{"compound": "Zr₄AsTe₅", "space_group": "C2/m, monoclinic", "method": "r2SCAN+rVV10", "net transport spin polarization along the majority-spin direction [%]": 0.00, "√⟨v_F²⟩ [10⁵ m/s]": 4.03, "ħω_p (minimum over directions) [eV]": 1.21, "ρ0λ [10⁻¹⁶ Ω m²]": 38.9, "product of bulk resistivity and mean free path along the most favourable axis [10⁻¹⁶ Ω m²]": 20.9, "resistivity times electron mean free path along the axis where the product is largest [10⁻¹⁶ Ω m²]": 136.8}
{"compound": "ScTi3N4", "space_group": "Cmmm", "method": "r2SCAN", "net transport spin polarization along the majority-spin direction [%]": 0.00, "ħω_p (minimum over directions) [eV]": 5.92, "ħω_p (largest principal component) [eV]": 6.03, "ρ0λ [10⁻¹⁶ Ω m²]": 8.6, "product of bulk resistivity and mean free path along the most favourable axis [10⁻¹⁶ Ω m²]": 8.5, "resistivity times electron mean free path along the axis where the product is largest [10⁻¹⁶ Ω m²]": 8.7}